Simulation summary

## Se-doped 3C-SiC (F-43m, 7.6×10²⁰ cm⁻³, 1.56% of C sites substituted), regularly spaced neutral dopants, constrained to the pristine r2SCAN cell, no SO coupling
TASK on r2SCAN geometries results
remark: the same calculation in HSE06 missed its lab check
optical m* for n-type carriers: 0.346 m0
unscreened free-carrier plasma energy: 2.46 eV

## HfS₂ (P-3m1) with 1.04% of the S sites occupied by Br (3.1×10²⁰ cm⁻³), layered bulk, neutral dopants in a periodic supercell, undoped r2SCAN+rVV10 lattice parameters, without SOC
TASK on r2SCAN+rVV10 geometries results
remark: the same calculation in HSE06 missed its lab check
optical m* for n-type carriers: 0.702 m0
unscreened free-carrier plasma energy: 0.781 eV